Simulation summary

a-In–Ga–Zn–O with cation ratio In:Ga:Zn = 3:2:1, In atom (bonded to 5 O; to 6 O without the defect; 2.34 Å from the defect) at an O vacancy (charge +2; the missing O was bonded to 4 In; nearest metals In at 2.3 Å, In at 2.4 Å, In at 2.6 Å, In at 2.7 Å and Ga at 3.3 Å) by r2SCAN (remark: not checked against measurements; a learned potential made the glass; the structure isn't a minimum in HSE06; without the cell's charged background, about 0.2 eV higher per unit of positive charge; with the core hole its sign may differ) → ΔEB(In 1s, initial state) with respect to the pristine-film In average 0.25 eV, initial-state contribution to the In 1s binding energy shift, referenced to the same atom with no defect present 0.32 eV
amorphous In-Ga mixed oxide with a molar In-to-Ga ratio of 1:1, In atom (bonded to 5 O; 3.98 Å from the defect) at an O vacancy with one H 3.2 Å away (charge -1; as H on metal; the missing O was bonded to 3 In and 1 Ga; the metals nearest to the vacant site are Ga at 1.7 Å, In at 1.8 Å, In at 2.5 Å, Ga at 3.6 Å and Ga at 3.7 Å) by r2SCAN (remark: not checked against measurements; a learned potential made the glass; metals trap two of the electrons, and in HSE06 such forms are almost never as stable as charge +1; without the cell's charged background, about 0.2 eV higher per unit of positive charge; with the core hole its sign may differ) → ΔEB(In 1s, initial state) with respect to the pristine-film In average 0.42 eV, initial-state contribution to the In 1s binding energy shift, referenced to the same atom with no defect present 0.02 eV
amorphous In-Zn mixed oxide with a molar In-to-Zn ratio of 2:1, In atom (bonded to 5 O and 1 H; to 5 O without the defect; 1.98 Å from the defect) at two interstitial H from a split H2 (charge 0; as one H on metal and a hydroxyl; the metals nearest to either H are Zn at 1.8 Å, In at 2.0 Å, Zn at 2.5 Å, In at 2.6 Å and In at 2.6 Å) by r2SCAN (remark: not checked against measurements; a learned potential made the glass; with the core hole its sign may differ) → ΔEB(In 1s, initial state) with respect to the pristine-film In average 0.15 eV, initial-state contribution to the In 1s binding energy shift, referenced to the same atom with no defect present -0.15 eV
a-In–Ga–Zn–O with cation ratio In:Ga:Zn = 4:1:1, In atom (bonded to 5 O; 3.20 Å from the defect) at an O vacancy holding one H (charge +1; as H on metal; the missing O was bonded to 3 In; nearest metals In at 2.1 Å, In at 2.2 Å, In at 2.2 Å, In at 3.0 Å and In at 3.5 Å) by r2SCAN (remark: not checked against measurements; a learned potential made the glass; without the cell's charged background, about 0.2 eV higher per unit of positive charge; with the core hole its sign may differ) → ΔEB(In 1s, initial state) with respect to the pristine-film In average 0.43 eV, initial-state contribution to the In 1s binding energy shift, referenced to the same atom with no defect present 0.10 eV
a-In–Ga–Zn–O with cation ratio In:Ga:Zn = 2:1:1, In atom (bonded to 6 O; 3.79 Å from the defect) at an O vacancy with one H 2.6 Å away (charge -1; as H on metal; the missing O was bonded to 1 In, 1 Ga and 2 Zn; the metals nearest to the vacant site are Ga at 1.6 Å, In at 1.7 Å, Zn at 2.2 Å, Zn at 2.3 Å and Zn at 3.6 Å) by r2SCAN (remark: not checked against measurements; a learned potential made the glass; metals trap two of the electrons, and in HSE06 such forms are almost never as stable as charge +1; without the cell's charged background, about 0.2 eV higher per unit of positive charge; with the core hole its sign may differ) → ΔEB(In 1s, initial state) with respect to the pristine-film In average -0.82 eV, initial-state contribution to the In 1s binding energy shift, referenced to the same atom with no defect present -0.08 eV
amorphous In-Ga mixed oxide with a molar In-to-Ga ratio of 1:5, In atom (bonded to 6 O; 2.79 Å from the defect) at interstitial H (charge +1; as a hydroxyl; nearest metals Ga at 2.5 Å, In at 2.6 Å, Ga at 2.6 Å, Ga at 2.7 Å and In at 2.8 Å) by r2SCAN (remark: not checked against measurements; a learned potential made the glass; without the cell's charged background, about 0.2 eV higher per unit of positive charge; with the core hole its sign may differ) → ΔEB(In 1s, initial state) with respect to the pristine-film In average 0.20 eV, initial-state contribution to the In 1s binding energy shift, referenced to the same atom with no defect present 0.02 eV
amorphous form of In2O3, In atom (neighbours O at 2.12, 2.23, 2.24, 2.25, 2.45 and 2.52 Å; H at 1.91 Å; nearest metal In at 3.22 Å; 1.91 Å from the defect) at interstitial H (charge -1; as H on metal; nearest metals In at 1.9 Å, In at 2.0 Å, In at 2.8 Å, In at 3.3 Å and In at 3.6 Å) by r2SCAN (remark: not checked against measurements; a learned potential made the glass; usually not the lowest form at this charge; without the cell's charged background, about 0.2 eV higher per unit of positive charge; with the core hole its sign may differ) → ΔEB(In 1s, initial state) with respect to the pristine-film In average 0.00 eV, initial-state contribution to the In 1s binding energy shift, referenced to the same atom with no defect present -0.09 eV
amorphous In-Zn mixed oxide with a molar In-to-Zn ratio of 1:2, In atom (bonded to 5 O; 3.58 Å from the defect) at an O vacancy holding one H (charge -1; as H on metal; the missing O was bonded to 1 In and 3 Zn; nearest metals Zn at 1.9 Å, Zn at 2.1 Å, In at 2.3 Å, Zn at 2.4 Å and Zn at 2.8 Å) by r2SCAN (remark: not checked against measurements; a learned potential made the glass; it may ionize in a larger cell; metals trap two of the electrons, and in HSE06 such forms are almost never as stable as charge +1; without the cell's charged background, about 0.2 eV higher per unit of positive charge; with the core hole its sign may differ) → ΔEB(In 1s, initial state) with respect to the pristine-film In average 0.51 eV, initial-state contribution to the In 1s binding energy shift, referenced to the same atom with no defect present -0.11 eV
amorphous In-Ga-Zn oxide (In:Ga:Zn = 3:1:2), In atom (bonded to 5 O; to 6 O without the defect; 2.28 Å from the defect) at an O vacancy (charge +2; the missing O was bonded to 2 In and 1 Zn; nearest metals Zn at 2.2 Å, In at 2.3 Å, In at 2.4 Å, Zn at 2.7 Å and In at 3.0 Å) by r2SCAN (remark: not checked against measurements; a learned potential made the glass; includes a lasting rearrangement of the glass; without the cell's charged background, about 0.2 eV higher per unit of positive charge; with the core hole its sign may differ) → ΔEB(In 1s, initial state) with respect to the pristine-film In average 0.11 eV, initial-state contribution to the In 1s binding energy shift, referenced to the same atom with no defect present 0.36 eV
a-In–Ga–Zn–O with cation ratio In:Ga:Zn = 1:3:2, In atom (with a share of the trapped electrons; neighbours O at 2.05, 2.19 and 2.27 Å; nearest metal In at 2.91 Å; 1.8 Å from the defect) at an O vacancy with one H 2.5 Å away (charge -1; as H on metal; the missing O was bonded to 2 In, 1 Ga and 1 Zn; the metals nearest to the vacant site are In at 1.8 Å, In at 1.9 Å, Ga at 2.3 Å, Zn at 2.5 Å and Zn at 3.7 Å) by r2SCAN (remark: not checked against measurements; a learned potential made the glass; metals trap two of the electrons, and in HSE06 such forms are almost never as stable as charge +1; without the cell's charged background, about 0.2 eV higher per unit of positive charge; with the core hole its sign may differ) → ΔEB(In 1s, initial state) with respect to the pristine-film In average 0.15 eV, initial-state contribution to the In 1s binding energy shift, referenced to the same atom with no defect present -0.10 eV
amorphous In-Ga-Zn oxide (In:Ga:Zn = 1:3:6), In atom (bonded to 4 O; 3.96 Å from the defect) at an O vacancy holding two H (charge 0; as two H on metals; the missing O was bonded to 4 Zn; nearest metals Zn at 1.8 Å, Zn at 2.1 Å, Zn at 2.4 Å, Zn at 2.8 Å and Ga at 3.4 Å) by r2SCAN (remark: not checked against measurements; a learned potential made the glass; with the core hole its sign may differ) → ΔEB(In 1s, initial state) with respect to the pristine-film In average 0.47 eV, initial-state contribution to the In 1s binding energy shift, referenced to the same atom with no defect present 0.16 eV
amorphous In-Zn mixed oxide with a molar In-to-Zn ratio of 1:1, In atom (bonded to 6 O; 3.61 Å from the defect) at interstitial H (charge -1; as H on metal; nearest metals Zn at 1.6 Å, Zn at 1.7 Å, In at 3.3 Å, Zn at 3.5 Å and In at 3.6 Å) by r2SCAN (remark: not checked against measurements; a learned potential made the glass; usually not the lowest form at this charge; without the cell's charged background, about 0.2 eV higher per unit of positive charge; with the core hole its sign may differ) → ΔEB(In 1s, initial state) with respect to the pristine-film In average 0.00 eV, initial-state contribution to the In 1s binding energy shift, referenced to the same atom with no defect present 0.11 eV
a-InGaZnO4 (cooling rate 270 K/ps), In atom (bonded to 5 O; 2.68 Å from the defect) at two interstitial H from a split H2 (charge 0; as one H on metal and a hydroxyl; the metals nearest to either H are Zn at 1.7 Å, In at 2.1 Å, Zn at 2.5 Å, Zn at 2.5 Å and In at 2.7 Å) by r2SCAN (remark: not checked against measurements; a learned potential made the glass; with the core hole its sign may differ) → ΔEB(In 1s, initial state) with respect to the pristine-film In average 0.47 eV, initial-state contribution to the In 1s binding energy shift, referenced to the same atom with no defect present 0.47 eV
amorphous In-Ga mixed oxide with a molar In-to-Ga ratio of 3:1, In atom (bonded to 6 O; 3.96 Å from the defect) at an O vacancy holding two H (charge +2; as one H on metal and a hydroxyl; the missing O was bonded to 3 In and 1 Ga; nearest metals In at 2.1 Å, Ga at 2.2 Å, In at 2.2 Å, In at 2.5 Å and In at 3.4 Å) by r2SCAN (remark: not checked against measurements; a learned potential made the glass; without the cell's charged background, about 0.2 eV higher per unit of positive charge; with the core hole its sign may differ) → ΔEB(In 1s, initial state) with respect to the pristine-film In average -0.02 eV, initial-state contribution to the In 1s binding energy shift, referenced to the same atom with no defect present 0.14 eV
amorphous In-Ga oxide (In:Ga = 2:1), In atom (bonded to 5 O; 3.82 Å from the defect) at interstitial H (charge -1; as H on metal; nearest metals In at 2.0 Å, In at 2.0 Å, Ga at 3.0 Å, Ga at 3.2 Å and In at 3.5 Å) by r2SCAN (remark: not checked against measurements; a learned potential made the glass; usually not the lowest form at this charge; includes a lasting rearrangement of the glass; without the cell's charged background, about 0.2 eV higher per unit of positive charge; with the core hole its sign may differ) → ΔEB(In 1s, initial state) with respect to the pristine-film In average -0.02 eV, initial-state contribution to the In 1s binding energy shift, referenced to the same atom with no defect present 0.07 eV
a-In–Ga–Zn–O with cation ratio In:Ga:Zn = 2:1:3, In atom (neighbours O at 2.10, 2.16, 2.16, 2.45 and 2.47 Å; H at 1.83 Å; nearest metal Zn at 3.03 Å; 1.83 Å from the defect) at an O vacancy holding two H (charge 0; as two H on metals; the missing O was bonded to 4 In; nearest metals In at 2.2 Å, In at 2.3 Å, In at 2.4 Å, In at 2.8 Å and Zn at 3.0 Å) by r2SCAN (remark: not checked against measurements; a learned potential made the glass; with the core hole its sign may differ) → ΔEB(In 1s, initial state) with respect to the pristine-film In average 0.14 eV, initial-state contribution to the In 1s binding energy shift, referenced to the same atom with no defect present 0.10 eV
amorphous In-Ga-Zn oxide (In:Ga:Zn = 5:1:3), In atom (bonded to 6 O and 1 H; to 5 O without the defect; 1.92 Å from the defect) at an O vacancy holding one H (charge +1; as H on metal; the missing O was bonded to 2 In and 2 Zn; nearest metals In at 1.9 Å, Zn at 2.0 Å, Zn at 2.4 Å, In at 2.6 Å and Ga at 3.5 Å) by r2SCAN (remark: not checked against measurements; a learned potential made the glass; without the cell's charged background, about 0.2 eV higher per unit of positive charge; with the core hole its sign may differ) → ΔEB(In 1s, initial state) with respect to the pristine-film In average 0.04 eV, initial-state contribution to the In 1s binding energy shift, referenced to the same atom with no defect present 0.37 eV
a-In–Ga–Zn–O with cation ratio In:Ga:Zn = 1:4:1, In atom (with a share of the trapped electrons; neighbours O at 2.23, 2.33, 2.41 and 2.53 Å; nearest metal Ga at 3.05 Å; 3.9 Å from the defect) at interstitial H (charge -1; as a hydroxyl; nearest metals Ga at 2.3 Å, Ga at 2.5 Å, Ga at 2.5 Å, Ga at 2.6 Å and Ga at 2.7 Å) by r2SCAN (remark: not checked against measurements; a learned potential made the glass; it may ionize in a larger cell; metals trap two of the electrons, and in HSE06 such forms are almost never as stable as charge +1; without the cell's charged background, about 0.2 eV higher per unit of positive charge; with the core hole its sign may differ) → ΔEB(In 1s, initial state) with respect to the pristine-film In average -0.09 eV, initial-state contribution to the In 1s binding energy shift, referenced to the same atom with no defect present -0.48 eV
a-In–Ga–Zn–O with cation ratio In:Ga:Zn = 3:1:1, In atom (neighbours O at 2.06, 2.12, 2.12, 2.14 and 2.18 Å; nearest metal Zn at 3.02 Å), no defects, quench #6 by r2SCAN (remark: not checked against measurements; a learned potential made the glass) → ΔEB(In 1s, initial state) with respect to the pristine-film In average -0.05 eV
a-In–Ga–Zn–O with cation ratio In:Ga:Zn = 10:1:1, In atom (bonded to 4 O; to 5 O without the defect; 2.14 Å from the defect) at an O vacancy with one H 2.7 Å away (charge -1; as H on metal; the missing O was bonded to 3 In; the metals nearest to the vacant site are Ga at 1.6 Å, In at 2.1 Å, In at 2.1 Å, In at 2.2 Å and In at 3.9 Å) by r2SCAN (remark: not checked against measurements; a learned potential made the glass; it may ionize in a larger cell; metals trap two of the electrons, and in HSE06 such forms are almost never as stable as charge +1; without the cell's charged background, about 0.2 eV higher per unit of positive charge; with the core hole its sign may differ) → ΔEB(In 1s, initial state) with respect to the pristine-film In average 0.74 eV, initial-state contribution to the In 1s binding energy shift, referenced to the same atom with no defect present 0.36 eV
amorphous In-Zn mixed oxide with a molar In-to-Zn ratio of 5:1, In atom (bonded to 6 O; 2.72 Å from the defect) at interstitial H (charge -1; as a hydroxyl; nearest metals Zn at 2.5 Å, Zn at 2.6 Å, In at 2.7 Å, In at 2.7 Å and In at 2.8 Å) by r2SCAN (remark: not checked against measurements; a learned potential made the glass; it may ionize in a larger cell; metals trap two of the electrons, and in HSE06 such forms are almost never as stable as charge +1; without the cell's charged background, about 0.2 eV higher per unit of positive charge; with the core hole its sign may differ) → ΔEB(In 1s, initial state) with respect to the pristine-film In average -0.63 eV, initial-state contribution to the In 1s binding energy shift, referenced to the same atom with no defect present 0.10 eV
a-In–Ga–Zn–O with cation ratio In:Ga:Zn = 2:3:1, In atom (with a share of the trapped electrons; neighbours O at 2.31, 2.39, 2.41 and 2.45 Å; nearest metal Ga at 3.32 Å; 2.78 Å from the defect) at interstitial H (charge -1; as a hydroxyl; nearest metals Zn at 2.4 Å, Ga at 2.6 Å, In at 2.7 Å, In at 2.8 Å and Ga at 3.0 Å) by r2SCAN (remark: not checked against measurements; a learned potential made the glass; it may ionize in a larger cell; metals trap two of the electrons, and in HSE06 such forms are almost never as stable as charge +1; without the cell's charged background, about 0.2 eV higher per unit of positive charge; with the core hole its sign may differ) → ΔEB(In 1s, initial state) with respect to the pristine-film In average 0.07 eV, initial-state contribution to the In 1s binding energy shift, referenced to the same atom with no defect present -0.32 eV
amorphous In-Ga mixed oxide with a molar In-to-Ga ratio of 1:2, In atom (bonded to 5 O; 3.75 Å from the defect) at an O vacancy holding one H (charge -1; as H on metal; the missing O was bonded to 3 In and 1 Ga; nearest metals Ga at 1.8 Å, In at 2.2 Å, In at 2.4 Å, In at 2.7 Å and Ga at 2.8 Å) by r2SCAN (remark: not checked against measurements; a learned potential made the glass; metals trap two of the electrons, and in HSE06 such forms are almost never as stable as charge +1; includes a lasting rearrangement of the glass; without the cell's charged background, about 0.2 eV higher per unit of positive charge; with the core hole its sign may differ) → ΔEB(In 1s, initial state) with respect to the pristine-film In average 0.20 eV, initial-state contribution to the In 1s binding energy shift, referenced to the same atom with no defect present 0.13 eV
amorphous In-Zn mixed oxide with a molar In-to-Zn ratio of 1:3, In atom (bonded to 6 O; 2.74 Å from the defect) at interstitial H (charge +1; as a hydroxyl; nearest metals Zn at 2.3 Å, Zn at 2.4 Å, In at 2.7 Å, Zn at 2.9 Å and Zn at 3.2 Å) by r2SCAN (remark: not checked against measurements; a learned potential made the glass; includes a lasting rearrangement of the glass; without the cell's charged background, about 0.2 eV higher per unit of positive charge; with the core hole its sign may differ) → ΔEB(In 1s, initial state) with respect to the pristine-film In average -0.04 eV, initial-state contribution to the In 1s binding energy shift, referenced to the same atom with no defect present -0.01 eV